Simulation summary

r²SCAN+rVV10 predicts that aniline adsorbed on fluorinated anatase TiO2(001), with 4.7 terminal F per nm² (0.78 intact molecules per nm²) (remark: the real surface's reconstruction is left out) has a d_min(N_ads-Ti_surf) of 2.20 Å, a maximum change in C–N bond length upon adsorption of 0.045 Å and a maximum change in N–H bond length upon adsorption of 0.013 Å.